Within DD-PBE0 on HSE06 geometries, In on Ga's site next to interstitial F in wurtzite GaN (P63mc) (charge 0, spin 1/2, about C1 symmetry, nucleus: Ga with 4 N at 1.93 to 1.99 Å and 1 F at 2.01 Å, 1.99 Å from the atom with the most spin) (remark: this charge is never the stable one; the isotropic part lacks core polarization) is found to have a ⁶⁹Ga isotropic hyperfine coupling of -54.9 MHz and a ⁶⁹Ga anisotropic hyperfine parameter b (A∥ = a + 2b) of -1.25 MHz.
Ca on Ga's site next to N on O's site in beta-Ga2O3 (C2/m) (charge +3, spin 1/2, on the O site with 3 Ga at a mean 1.91 Å and the Ga site with 6 O at a mean 2.00 Å, about C1 symmetry, nucleus: Ga with 3 O at 1.78 to 1.79 Å and 1 N at 2.24 Å, 2.24 Å from the atom with the most spin) was studied in r2SCAN on HSE06 geometries (remark: the isotropic part lacks core polarization; in a test radical the isotropic part was over 25% off the all-electron value), where its ⁶⁹Ga isotropic hyperfine coupling equals -27.1 MHz and its ⁶⁹Ga anisotropic hyperfine parameter b (A∥ = a + 2b) equals 2.89 MHz.